{"compound": "MnPd6Zn", "space_group": "P4/mmm", "method": "r²SCAN + SOC", "orbital moment per Mn atom (M ∥ c) [Bohr magnetons]": 0.014, "Mn orbital moment for magnetization along the a axis [Bohr magnetons]": 0.015}
{"compound": "Pd-Pt-Zn compound Pd3Pt3Zn", "space_group": "P6_3/m", "method": "r²SCAN", "electric field gradient (EFG) V_zz at platinum nuclei [×10²¹ V/m²]": 2.15, "EFG asymmetry parameter η at the Pt site": 0.84}
{"compound": "Cs2Cu2AuI6 (cesium copper gold iodide)", "space_group": "C2/m", "method": "r²SCAN+rVV10", "electric field gradient (EFG) V_zz at gold nuclei [×10²¹ V/m²]": 32.5, "EFG asymmetry parameter η at the Au site": 0.00, "absolute value of the nuclear quadrupole coupling constant of gold [MHz]": 430, "max. NQR freq. (Au) [MHz]": 215}
{"compound": "SrBiO3 (strontium bismuth oxide)", "space_group": "R-3", "method": "r²SCAN", "absolute value of the nuclear quadrupole coupling constant of bismuth [MHz]": 67.3, "max. NQR freq. (Bi) [MHz]": 11.2}
{"compound": "La3RhSi3 (lanthanum rhodium silicide)", "space_group": "C2/m", "method": "r²SCAN", "electric field gradient (EFG) V_zz at rhodium nuclei [×10²¹ V/m²]": 6.53, "EFG asymmetry parameter η at the Rh site": 0.09}
{"compound": "ClEuO2Sb", "space_group": "Cmcm", "method": "r²SCAN + SOC", "Eu orbital moment for magnetization along the a axis [Bohr magnetons]": -0.021, "orbital moment per Eu atom (M ∥ c) [Bohr magnetons]": -0.021}
{"compound": "EuPtAl2Ge", "space_group": "I4mm", "method": "r²SCAN", "absolute value of the nuclear quadrupole coupling constant of germanium [MHz]": 2.56, "max. NQR freq. (Ge) [MHz]": 0.425}
{"compound": "Hf-Ir-Au compound Hf4IrAu", "space_group": "P4/mmm", "method": "r²SCAN", "absolute value of the nuclear quadrupole coupling constant of gold [MHz]": 271, "max. NQR freq. (Au) [MHz]": 136}
{"compound": "LiFeW2O8 (lithium iron tungsten oxide)", "space_group": "C2/c", "method": "r²SCAN + SOC", "magnetocrystalline anisotropy energy per unit volume [MJ/m³]": 0.32, "magnetic anisotropy energy (MAE) [meV per magnetic atom]": 0.26}
{"compound": "Mn-Ga-Al compound Mn2GaAl", "space_group": "Pmmm", "method": "r²SCAN + SOC", "magnetocrystalline anisotropy energy per unit volume [MJ/m³]": 0.051, "magnetic anisotropy energy (MAE) [meV per magnetic atom]": 0.0088}
{"compound": "CrMnRhSi (chromium manganese rhodium silicide)", "space_group": "F-43m", "method": "r²SCAN", "C11 [GPa]": 232}
{"compound": "ZnGeAs2(100) [I-42d]/ZnSnAs2(100) [I-42d] heterostructure, fit 3", "method": "r²SCAN+rVV10 with HSE06 band edges", "remark": "not checked against measurements", "barrier height for holes going from ZnGeAs2 to ZnSnAs2 [eV]": -0.01, "barrier height for electrons going from ZnSnAs2 to ZnGeAs2 [eV]": 0.36}
{"compound": "V6MnRh", "space_group": "Amm2", "method": "r²SCAN + SOC", "orbital magnetic moment of manganese with spins along the b axis [Bohr magnetons]": 0.009, "Mn orbital moment for magnetization along the a axis [Bohr magnetons]": 0.008}
{"compound": "kappa-aluminum(III) oxide", "method": "r²SCAN", "NLO coefficient d_powder [pm/V]": 0.10, "max. d_SHG (all polarizations parallel) [pm/V]": 0.17, "Miller's ratio [pm/V]": 0.011}
{"compound": "Sc-Mg-Zr compound Sc2MgZr", "space_group": "P4mm", "method": "r²SCAN", "antiferromagnetic transition temperature [K]": 138, "mean-field ordering temperature [K]": 299, "Curie–Weiss temperature [K]": 272}
{"compound": "Cu2S2SeZr", "space_group": "C2/m", "method": "HSE06 + SOC", "thermopower of the undoped material at 900 K assuming DOS-proportional scattering [μV/K]": 84}